Calculated properties

Compound & Symmetry & System & Method & Remark & Calculated band gap [eV] & lab value \\
\hline
manganese selenide & P63/mmc & - & DFT-HSE06 & not the ground state & 0.0 & MnSe (NaCl type, Fm-3m): band gap 2.5 eV \\
Li3Cs2At5(010) surface & C2/m & slab thickness = 9.6 Å & DFT-r2SCAN & - & 3.7 & - \\
CuAuZr & - & film, in (100) orientation,, roughly 8 Å in thickness, outermost Au sites occupied by Pt & DFT-PBEsol & - & 0.0 & - \\
BiTeSeCl4 & P-1 & - & M06-HF & - & 5.8 & - \\
AlCrTaC(11-20) surface & P-6m2 & slab thickness = 6.0 Å & DFT-HSE06 & - & 0.0 & - \\
CuPt3Co2(101) surface & P4/mmm & slab thickness = 10.4 Å & HSE12 & - & 0.0 & - \\
Cd4ZnS4Se & Imm2 & (010) surface, 4.1 Å film & DFT-PBEsol & - & 2.0 & - \\
Al3AgAs2Te2 & P-4m2 & - & DFT-r2SCAN & - & 1.2 & - \\
Au2U & P6/mmm & - & rVV10 & not the ground state & 0.0 & - \\
ZnCaAsH(11-20) surface & R-3m & slab thickness = 8.2 Å & DFT-HSE06 & - & 2.1 & - \\
CsRbPdS2 & Imm2 & - & HSE03 & - & 2.0 & - \\
BiMg5 & - & film, in (10-10) orientation,, approximately 8 Å in thickness, {11-20}-oriented in the parent hexagonal frame, indium in place of the outermost magnesium & MGGAC & - & 0.0 & - \\